Q: What does HSE give for a neutral C interstitial in Y5AgCu2 (I4/mcm) (32-atom cell)?
A: The density of states within about 0.4 eV of the Fermi level is 0.853 states/eV per atom.

In the lab, undoped ZnTe (cubic, F-43m) shows a band gap of 2.26 eV (300 K).
Q: What does BEEF-vdW give for the point defect Cl_Te in zinc telluride (ZnTe) (12.5% Cl)?
A: The calculated widest gap near the Fermi level is 0.618 eV and the calculated gap between filled and empty levels is 0.000 eV.